Simulation summary

With LAK on r2SCAN geometries, we obtain for a Ga atom (bonded to 4 O; 3.28 Å from the defect) at interstitial H (charge +1; as a hydroxyl; nearest metals Ga at 2.4 Å, In at 2.7 Å, Ga at 3.3 Å, Zn at 3.5 Å and Ga at 3.7 Å) in amorphous InGaZnO4 of low density (4.75 g/cm³) (remark: such values missed their lab check; a learned potential made the glass) a ⁷¹Ga quadrupole coupling constant (C_Q) of -8.6 MHz.